Calculated properties

Calculations on YNi2Ge2 (yttrium nickel germanide) (space group #139) with r²SCAN (remark: not checked against measurements) yield a product ρλ of resistivity and mean free path (constant mean free path, along a) of 12.4 ×10⁻¹⁶ Ω m², a product ρλ of resistivity and mean free path (constant mean free path, along c) of 9.43 ×10⁻¹⁶ Ω m² and a product ρλ of resistivity and mean free path (constant mean free path, averaged over directions) of 11.2 ×10⁻¹⁶ Ω m².